Computed values

WO₃(001) (monoclinic, clean surface), recoil ejection of O from the surface, kick along the outward normal to the O atom, which has 1 O-W bond to the surface and is outermost, 1.08 nm² cell at 0 K
functional: r2SCAN
pre-recoil O–W bond distance between the kicked species and the surface: 1.69 Å
q(O) of the kicked atom (Bader partitioning, before recoil): -0.68 e
mean Bader charge ⟨q_W⟩ of its bonding partners before the recoil: 2.75 e